Computed values

## tetragonal Mn2AlGe in I4mm, uniaxial ε_[110] = +2%, ε⊥ = 0
DFT (r2SCAN) results
remark: doubtful: the average over energy may be far from the value at the Fermi level itself, and can even change the other way
density of states within about 0.2 eV of the Fermi level: 0.609 states/eV per atom

## LaLuP2 in R-3m
DFT (LDA) results
density of states within about 0.2 eV of the Fermi level: 0.125 states/eV per atom